Formula	Symmetry	Case	Theory	Remark	Result
alpha-alane (AlH3)	-	at 4.5 GPa	r2SCAN meta-GGA	-	lowest zone-center optical phonon frequency (negative if imaginary) 327.9 cm⁻¹
W2MoO9	Cmmm	+1.2% biaxial strain in the (001) plane	DFT (PBE)	-	unit cell dimension a 7.549 angstrom; b-axis length 13.05 angstrom; cell parameter along the c axis 3.824 angstrom; ρ 5.358 g/cc; average nearest-neighbor distance 1.923 angstrom; minimum first-shell coordination distance d_min of O 1.912 angstrom
YGa3N4	Pmmm	-	RPBE	doubtful	density of states within about 0.2 eV of the Fermi energy 0.056 states/eV per atom
ordered YSc0.5Al0.5N2	R-3m	R3m order with 40% unlike pairs	DFT (PBE)	doubtful: it includes the strain energy of another functional's geometry	E_rel (reference: R3m ordering, 20% unlike pairs) -7.125 meV per atom
AlB2-type CaSi2	P6/mmm	-	revPBE	doubtful	average electron speed at the Fermi level 6.647 10⁵ m/s
WSeS	-	nanosheet, +1.5% uniaxial strain along a shortest lattice vector	Stillinger-Weber (force field)	-	total energy per atom referenced to zero strain 2.511 meV per atom; uniaxial stress (tension positive) 1.795 N/m
AuGaO2	P4mm	-	rev-vdW-DF2	-	volume 13.2 A^3/atom
MgZn5Se3Te3	P3m1	+3.38% shear strain between [11-20] and [0001]	LAK	-	calculated band gap 1.49 eV
Ge2Ga2Te5	R3m	-	PET-OMAD-S (machine-learned potential)	doubtful: it includes the strain energy of another functional's geometry	formation energy from the elements -0.14 eV/atom
ordered Hf1.5Zr1.5Al3C5	P-3m1	-3% uniaxial strain along [0001], other dimensions held	DFT (PBEsol)	-	average nearest-neighbor distance 2.110 angstrom; minimum first-shell coordination distance d_min of Al 1.919 angstrom; longest Al–X distance (X = first-shell neighbor) 2.038 angstrom
Hf3GeSn2	P-6m2	-	SCAN	-	calculated band gap 0.00 eV
GaSbSe2Te	-	nanosheet, +1.5% biaxial strain in its plane	DFT (PBE)	doubtful	electron affinity 5.22 eV
MgHfO3	R-3	-	MACE-MPA-0 (machine-learned potential)	-	volume 11.8 A^3/atom
BiRuFe2O6	R3	at 2.5 GPa	PET-OMat-S (machine-learned potential)	not the ground state	volume 11.8 A^3/atom
Mg5SSe4	R3m	-	DFT (PBEsol)	-	volume 25.4 A^3/atom
Re2RuPtSi2	Pmn2_1	-	DFT (PBEsol)	-	volume 13.6 A^3/atom